At the PBE+D3(BJ) level, a two-dimensional crystal of NbSSe (R3m) (2 ML) shows a cleavage energy of 0.61 J/m².
According to PET-MAD-S 1.6 (machine-learned potential), CuAu-ordered Ga2SbAs (P-4m2) has an elastic Debye temperature of 284.1 K.
According to DFT (PBE), Ge on the P site (next to 3 Al and 1 Ga) in AlGa2P2As (P3m1) (substitution level 1/8) (remark: doubtful) has a net spin moment of the cell of 0.048 μB and a largest spin moment on one atom of 0.009 μB.
According to DFT (LDA), a neutral Ca vacancy defect in fluorite CaF2 (24-atom supercell) has a net spin moment of the cell of 2 μB and a largest spin moment on one atom of 0.194 μB.
According to hybrid DFT (HSE06), a two-dimensional crystal of ordered InSe0.5S0.5 (P-3m1) (2 ML) has an ionization potential of 6.41 eV.
According to DFT (PBEsol), a neutral Ti-on-Ta antisite in TiTaNbC3 (I4mm) (30-atom cell) has a density of states within about 0.4 eV of the Fermi level of 0.320 states/eV per atom.
According to PBE+D3, the (111) surface of antifluorite K2Se (Fm-3m) (8.6 Å film) (remark: doubtful: it includes the strain energy of another functional's geometry) has a surface energy of 0.24 J/m².
At the DFT (r2SCAN) level, ordered Sc0.5In0.5N (P2/m) shows a mean electron mass of 0.52 electron masses.